r2SCAN+rVV10 predicts that polar orthorhombic (Pca21) HfO₂ with Te on 6.25% of the cation sites (no applied stress, one SQS realization with cell contents Hf₃₀Te₂O₆₄) has an average dynamical charge of Te, Born (transverse) of 5.50 e, an average dynamical charge of Hf, Born (transverse) of 5.23 e and an average dynamical charge of O, Born (transverse) of -2.63 e. HSE06 on r2SCAN+rVV10 geometries gives w-ZnO with a 180° domain wall on (213̄0) (kinked IDB*, kink spacing 2½ cells, migrating by kink motion, +2% biaxial strain perpendicular to the polar axis) (remark: not checked against measurements; small changes of the gap are unreliable) a computed energy band gap (of a single domain, on the supercell's k-mesh) of 2.52 eV, a computed energy band gap (with the walls, on the supercell's k-mesh) of 2.52 eV, a VBM shift relative to a single domain of 0.02 eV and a conduction band edge energy referenced to the single-domain conduction band edge of 0.02 eV. r²SCAN predicts that an O atom (neighbours Zn at 1.97 Å (which has 4 O), Zn at 1.97 Å (4 O), Zn at 1.98 Å (4 O), Zn at 2.02 Å (4 O); 2.38 Å from the defect) at interstitial H (charge 0; as H on metal; nearest metals Zn at 1.7 Å, Zn at 1.7 Å, Zn at 2.6 Å, Zn at 2.8 Å and Zn at 2.9 Å) in indium zinc oxide (amorphous, 1 In per 5 Zn) (remark: a learned potential made the glass; this form is never the stable one in HSE06) has an A_iso(¹⁷O) of -45.6 MHz, a ¹⁷O hyperfine tensor eigenvalue closest to zero of -25.0 MHz, a principal value of A(¹⁷O) with the second-largest magnitude of -25.2 MHz and a ¹⁷O hyperfine principal value (largest in magnitude) of -86.7 MHz. optB88-vdW//r2SCAN+rVV10 predicts that the reaction SiMe3(OMe) → SiMe3* + OMe* (SiMe3(OMe) = methoxytrimethylsilane) on W(110) (clean surface) (supercell area of 1.13 nm²) (remark: not checked against measurements) has a reaction energy before product desorption, relative to the separated reactants, with the surface annealed of -1.70 eV. r²SCAN gives an O atom (neighbours Zn at 1.89 Å (which has 3 O), Zn at 2.01 Å (4 O), In at 2.11 Å (5 O), In at 2.27 Å (6 O); 2.7 Å from the defect) at an O vacancy (charge +1; the missing O was bonded to 2 In and 2 Zn; nearest metals Zn at 2.2 Å, In at 2.2 Å, In at 2.3 Å, Zn at 2.5 Å and Zn at 3.5 Å) in amorphous In-Ga-Zn oxide (In:Ga:Zn = 2:1:1) (remark: a learned potential made the glass; it may ionize in a larger cell; this form is never the stable one in HSE06) a s-projected atomic spin population (PAW sphere) of 0.006 electrons and an on-site p spin magnetisation within the PAW radius of 0.031 electrons. LAK on r2SCAN geometries gives an In atom (neighbours O at 2.08, 2.09, 2.12, 2.20 and 2.46 Å; nearest metal In at 3.26 Å; 3.09 Å from the defect) at interstitial H (charge +1; as a hydroxyl; nearest metals In at 2.9 Å, In at 2.9 Å, In at 2.9 Å, In at 3.1 Å and In at 3.1 Å) in am-In₂O₃ (remark: such values missed their lab check, which had only other elements; a learned potential made the glass) a ¹¹⁵In quadrupolar coupling constant C_Q of 201 MHz and a quadrupolar asymmetry parameter η_Q of 0.25. DFT-LDA gives t-phase Hf₀.₅Zr₀.₅O₂ (space group P42/nmc) with 3.12 cation% Al and 3.12 cation% Ta (no applied stress, one SQS realization with cell contents Hf₁₅Zr₁₅AlTaO₆₄) (remark: not checked against measurements) a shortest axis of the pseudocubic unit cell of 5.006 angstrom, a pseudocubic lattice parameter b_pc, with a_pc ≤ b_pc ≤ c_pc of 5.009 angstrom and a longest pseudocubic lattice constant of 5.107 angstrom. r2SCAN-D4/SMD//B3LYP-D4 gives the aqueous cleavage of the B-O bond of B(OH)2-OSi(OH)3 (a cluster model of borosilicate glass) by HO2⁻ (keeping its O-O bond) (3 further explicit waters, etchant at 1 mol/L, associative path) (remark: this method missed its lab check) a Gibbs free energy of the reactant complex relative to the separated reactants at 25 °C of -20.2 kJ/mol, a ΔG‡(TS1) vs. separated reactants (B–O formation, 25 °C) of -2.3 kJ/mol, a ΔG of the adduct intermediate with respect to the separate reactants at 25 °C of -40.0 kJ/mol, a Gibbs free energy of TS2 (B–O bond cleavage) relative to the separated reactants at 25 °C of 6.7 kJ/mol and a product-complex free energy at 25 °C, referenced to the free reactants of -12.9 kJ/mol. PBE0-D3(BJ) predicts that the gas-phase reaction HfCp2F2 → HfCp2F + F has an initial-state Hf-F bond length for the ligand that is lost of 1.930 angstrom, an overall Wiberg-Mayer bond order between the leaving ligand and the rest of the complex of 0.78, a relaxed stretching force constant of the bond being broken of 340 N/m, a Bader charge of the leaving ligand in the reactant of -0.74 e and an electronic dissociation energy with fragments kept at their geometries in the reactant of 633 kJ/mol. RPBE on rescaled rev-vdW-DF2 geometries gives Ni/Si-terminated NiSi(111) with one Ni atom 1.7 Å below the surface replaced by Ga (shortest axis b, longest axis c) (remark: the same calculation in rev-vdW-DF2 missed its lab check on pure metals; metastable, as the impurity lies lower away from the site) an E_sub (Ga from GaH₃(g) − 3/2 H₂(g), Ni to FM bulk Ni) of 0.67 eV and a segregation energy E_seg with respect to the same type of site at a depth of 4.0 Å (negative if this site is favoured) of -0.44 eV. r2SCAN-D4//ωB97X-D3(BJ) predicts that the gas-phase dissociative ionization e⁻ + SnCl3(dmae) → SnCl2(dmae) + Cl⁺ + 2 e⁻ (dmae: 2-dimethylaminoethoxo) (remark: not checked against measurements) has a reaction threshold energy from thermochemistry at 0 K of 16.56 eV. GGA-PBEsol gives Rh on Si's site in diamond cubic Si in Fd-3m (charge +1) (remark: from a small supercell, whose images affect the defect strongly) an onsite force constant Φ_ii of the rhodium atom along any direction of 14.3 eV/Å². HSE06 (partly with r2SCAN force constants) + T-matrix and Boltzmann transport predicts that Sb on Ga's site in zinc-blende GaP in F-43m (charge +2, no free-carrier scattering, 1e20 defects/cm³) (remark: the same calculation in r2SCAN missed its lab check on dopants that give free carriers; the defect's scattering is probably a little low) has a phonon heat conductivity at a temperature of 200 K of 91.6 W/(m K), a phonon heat conductivity at a temperature of 400 K of 49.3 W/(m K) and a phonon heat conductivity at a temperature of 600 K of 33.9 W/(m K). ωB97M-V//ωB97X-D3(BJ) predicts that the gas-phase dissociative ionization e⁻ + HfMeF2 → HfF2 + CH3⁺ + 2 e⁻ (remark: not checked against measurements; the spin-orbit correction may lower a closed shell slightly too much) has a reaction threshold energy from thermochemistry at 0 K of 12.68 eV. r2SCAN+rVV10 gives a Cl atom (bonded to H, and to Ru of the surface; donating an H bond to O) of intact adsorbed HCl on (0001) face of ruthenium with 25% of its hcp hollows filled by oxygen in a 2×2 superstructure (surface coverage 0.99 nm⁻²) (remark: at best metastable, as a reacted form is lower) an interatomic distance between bonded Cl and H atoms of 1.32 angstrom, a Cl–Ru bond length to the surface of 2.56 angstrom, a d(H···O) of the donated H-bond of 1.92 angstrom and a Δz above the uppermost heavy atom of the adsorbate-free surface of 1.4 angstrom. ωB97M-V//ωB97X-D3(BJ) predicts that the process NiCl₂(NH₃)(g) + e⁻ → NiCl(NH₃)(g) + Cl⁺(g) + 2e⁻ (remark: not checked against measurements) has a reaction threshold energy from thermochemistry at 0 K of 16.21 eV. B2GP-PLYP-D3(BJ)//ωB97X-D3(BJ) gives the formation of the Rh(PF₃)₂⁺/PF₃⁻ ion pair in electron collisions with free Rh(PF₃)₃ molecules (remark: not checked against measurements) a reaction threshold energy from thermochemistry at 0 K of 9.35 eV. rev-vdW-DF2 predicts that WAl₁₂ in Im3̄ has a closest Al–Al separation of 2.784 angstrom and a closest Al-W contact of 2.734 angstrom. r²SCAN gives the intrinsic superlattice stacking fault (S-ISF) on (111) in TiAl in P4/mmm (R = 1/6[112̄], strain along the fault normal ε = +3%, incl. work against the constant normal stress) (remark: rough) an expansion normal to the fault plane of 0.00 angstrom. r²SCAN predicts that one absorbed water molecule (undissociated or split into a hydroxyl pair) in amorphous InGaZnO₄ prepared at a cooling rate of 3 K/ps (at a site beside a void where it rests at charge 0 as two hydroxyls, with O bonded to Zn at 1.94 Å, Zn at 2.10 Å, In at 2.24 Å, and O bonded to Zn at 2.13 Å, In at 2.23 Å, In at 2.26 Å) (remark: a learned potential made the glass; not checked against measurements, and a related check on crystals missed; one site in one model) has an energy change on splitting the molecule into two hydroxyl groups of -0.56 eV. r2SCAN-D4//PBE0-D3(BJ) gives the gas-phase reaction GeH2I2 → GeHI2 + H a BDE at 298 K of 302.2 kJ/mol. binary-encounter-Bethe (BEB) theory on Hartree-Fock orbitals with an ωB97M-V threshold gives gaseous S(OH)(OiPr) (name: hydroxo(isopropoxo)sulfur) (remark: not checked against measurements) a maximum total electron-impact ionization cross section of 14.0 Å² and a peak position of the electron-impact ionization cross section of 81 eV. PBE0-D3(BJ)//ωB97X-D3(BJ) predicts that the gas-phase ion-pair formation e⁻ + PCl2(OSiMe3) → PCl2⁻ + OSiMe3⁺ (rearranged) + e⁻ (remark: not checked against measurements) has a reaction threshold energy from thermochemistry at 0 K of 8.80 eV. rev-vdW-DF2 on r2SCAN+rVV10 geometries predicts that the reaction B-C + H2 → B-H + H-C of one molecule with one B-C bond in amorphous SiBCN with 8 at.% H (Si₂₈B₂₄N₅₄C₈H₁₀ model) (at the bond site of the lowest-energy saddle point identified) (remark: barely checked against measurements; the glass is a bond-switching model; this glass's gap and easiest reactions may be those of defects; probably about 0.2 eV too low, to judge by coupled cluster on molecules) has a ΔE‡ relative to the molecule's lowest minimum beside the bond of 0.73 eV. scalar-relativistic r2SCAN gives an isolated neutral O–Se atom pair (lowest electronic state found, positive when Se carries the partial positive charge) an electric dipole moment at an internuclear distance of 0.15 Å of -5.80 D, an electric dipole moment at an internuclear distance of 0.2 Å of -5.16 D, an electric dipole moment at an internuclear distance of 0.25 Å of -4.35 D, an electric dipole moment at an internuclear distance of 0.3 Å of -1.74 D, an electric dipole moment at an internuclear distance of 0.35 Å of -0.68 D and an electric dipole moment at an internuclear distance of 0.4 Å of 0.32 D. rev-vdW-DF2//r2SCAN+rVV10 predicts that a neutral Zn atom on Ga's site in clean (001) surface of GaAs in the c(4×4)α reconstruction (surface supercell of 1.28 nm²) (remark: r2SCAN+rVV10 missed its lab check; may include the trapping of the dopant's carrier) has a segregation energy from layer 9 to the surface layer, negative if favorable of -0.42 eV, a segregation energy from the ninth atomic layer to the third atomic layer (negative if favourable) of 0.08 eV, a segregation energy from the ninth atomic layer to the fifth atomic layer (negative if favourable) of -0.02 eV and a segregation energy from the ninth atomic layer to the seventh atomic layer (negative if favourable) of -0.02 eV. r2SCAN+rVV10 gives Hf₀.₅Zr₀.₅O₂ with the monoclinic P21/c crystal structure (coherent with the (101) plane of the polar phase at +2% biaxial strain, in its own most stable orientation, one SQS supercell (Hf₁₆Zr₁₆O₆₄)) (remark: not checked against measurements) a shortest axis of the pseudocubic unit cell of 5.014 angstrom, a pseudocubic lattice parameter b_pc, with a_pc ≤ b_pc ≤ c_pc of 5.106 angstrom and a longest pseudocubic lattice constant of 5.141 angstrom. PBE0-D3(BJ)//ωB97X-D3(BJ) predicts that the ionizing electron–Co(CO)₃(NO) collision producing Co(CO)₂(NO) + CO⁺ + 2e in the gas phase (remark: not checked against measurements) has a reaction threshold energy from thermochemistry at 0 K of 15.43 eV. RPBE//rev-vdW-DF2 predicts that Ru(chd)(CO)3 adsorbed on Ru/Si-terminated CsCl-type RuSi(110) (chd: 1,3-cyclohexadiene) (remark: the same calculation in rev-vdW-DF2 missed its lab check) has an adsorbate binding energy (negative = attractive) of 0.35 eV and an E_f (vs. Ru(s), CH₄(g), H₂O(g), H₂(g)) of 13.34 eV. rev-vdW-DF2 predicts that Hf-doped Ti(0001) (one substitutional Hf in the topmost layer) (remark: this method missed its lab check on pure metals; magnetic, but relaxed without spin; reference state: magnetic, but relaxed without spin) has a segregation energy E_seg with respect to the same type of site at a depth of 4.5 Å (negative if this site is favoured) of -0.11 eV. r2SCAN-D4//ωB97X-D3(BJ) predicts that the gas-phase ion-pair formation e⁻ + SOBr2 → SBr2⁺ + O⁻ + e⁻ (remark: not checked against measurements) has a reaction threshold energy from thermochemistry at 0 K of 11.95 eV. r²SCAN predicts that an O atom (bonded to 3 Ga; to 4 Ga without the defect; 2.28 Å from the defect) at an O vacancy (charge 0; the missing O was bonded to 3 Ga; nearest metals Ga at 1.5 Å, Ga at 1.9 Å, Ga at 2.5 Å, Ga at 3.1 Å and Ga at 3.5 Å) in gallium zinc oxide (amorphous, 5 Ga per 1 Zn) (remark: not checked against measurements; a learned potential made the glass; with the core hole its sign may differ) has an O 1s BE shift (initial state only) vs. mean O BE of the defect-free film of 0.17 eV and an initial-state O 1s core-level binding energy shift relative to the same atom in the defect-free structure of -0.10 eV.